First-principles data

crystal, symmetry, functional, remark, "energy of mixing ΔE_mix (reference states: KNbO3 and CsNbO3, both in space group R3m) [meV/atom]"
rhombohedral ordered Cs0.5K0.5NbO3, R3m, MACE-MPA-0 (machine-learned potential), doubtful: the cell and its end members may not have kept one structure, 18.41